First-principles data

compound & space group & functional & volume [Å³ per atom] \\
\hline
Al$_6$AsP$_2$Sb$_3$ & No. 12 & DFT-PBEsol & 19.7 \\